According to r²SCAN, Zn4S3Te (space group Cm) (-3% biaxial strain in the (001) plane, other dimensions held) has an electron effective mass of 0.21 m_e.
According to GGA-PBEsol, orthorhombic scandium lead sulfide (Sc₂PbS₄) (space group Pnma, orthorhombic) (+2.4% biaxial strain parallel to (001), zero out-of-plane strain) has an electron effective mass of 0.65 m_e.
According to GGA-PBEsol, HfZrGe2O8 (space group I-4) (-3% biaxial strain in the (001) plane) (remark: doubtful) has an electron effective mass of 0.81 m_e.
According to GGA-PBE, Pb3ZrTi2O9 (space group Pm) (-1.5% uniaxial strain along [010]) (remark: doubtful) has an electron effective mass of 0.97 m_e.
According to GGA-PBEsol, monoclinic TiGeSiO₆ (space group P2, monoclinic) has an electron effective mass of 2.84 m_e.
According to mBJ, hexagonal scandium indium gallium oxide (Sc₂InGaO₆) (space group P-6m2, hexagonal) has an electron effective mass of 0.56 m_e.
At the mBJ level, orthorhombic lead zirconium tin oxide (Pb₂ZrSnO₆) (space group Pmm2, orthorhombic) ([100] axis strained uniaxially by +0.75%) shows an electron effective mass of 0.39 m_e.
According to mBJ, Ta2O5 (space group Cmmm) (-0.5% biaxial strain in the (001) plane) (remark: doubtful) has an electron effective mass of 0.54 m_e.
According to GGA-PBEsol, hexagonal BN (space group P6₃/mmc, hexagonal) (biaxial ε∥ = +3.6%, (0001) plane) has an electron effective mass of 0.54 m_e.
At the LAK level, orthorhombic ScB₂N₃ (space group Fmm2, orthorhombic) (lattice fixed to that of AlB₂N₃) shows an electron effective mass of 0.69 m_e.
At the LDA level, InGaSSe (space group P3m1) (-1.5% biaxial strain in the (0001) plane) shows an electron effective mass of 0.11 m_e.
At the optB88-vdW level, monoclinic Ge₄S₃Se₅ (space group C2, monoclinic) (biaxial ε∥ = -2%, (001) plane) shows an electron effective mass of 0.52 m_e.
According to LDA, trigonal Al₃As₂Sb (space group P3m1, trigonal) has an electron effective mass of 0.19 m_e.
At the WC level, monoclinic B₄AlSbAs₄ (space group Cm, monoclinic) (sheared by +4.5% between the [010] and [001] axes) (remark: doubtful) shows an electron effective mass of 0.39 m_e.
At the GGA-PBEsol level, monoclinic aluminum niobium oxide (AlNbO₄) (space group P2₁/c, monoclinic) (external pressure of 6 GPa) (remark: doubtful) shows an electron effective mass of 1.10 m_e.
According to r2SCAN+D3(BJ), monoclinic InTaS₂Se₂ (space group Pm, monoclinic) (remark: doubtful) has an electron effective mass of 0.71 m_e.
At the GGA-PBEsol level, monoclinic TiSi₂O₆ (space group C2, monoclinic) ([010] axis strained uniaxially by +1.6%) (remark: doubtful) shows an electron effective mass of 5.00 m_e.
At the GGA-PBEsol level, monoclinic GeSi₃O₈ (space group C2, monoclinic) shows an electron effective mass of 0.59 m_e.
At the PBE+D3(BJ) level, orthorhombic Al₃B₅N₈ (space group Imm2, orthorhombic) (external pressure of 3 GPa) shows an electron effective mass of 0.83 m_e.
According to GGA-PBE, MgTiO3 (space group R3m) has an electron effective mass of 0.46 m_e.
At the revPBE level, trigonal Mg₃SeTe₂ (space group P-3m1, trigonal) shows an electron effective mass of 0.24 m_e.
Experiment gives unstrained SiC (cubic, F-43m) an electron mass of 0.345 m_e (average mass at X valley). At the GFN1-xTB (tight binding) level, zincblende SiC (uniaxial strain ∥ [110]: +1.5%, transverse dimensions constant) (remark: doubtful: the result may have an error that comes from the set-up or the analysis) shows an electron effective mass of 0.43 m_e.
At the PBEsol+D3 level, trigonal SnSSe (space group P3m1, trigonal) (+1.6% biaxial strain parallel to (0001), zero out-of-plane strain) shows an electron effective mass of 0.30 m_e.
At the GGA-PBEsol level, orthorhombic cesium copper iodide (CsCu₂I₃) (space group Cmcm, orthorhombic) (biaxial ε∥ = +0.75%, (010) plane) shows an electron effective mass of 0.25 m_e.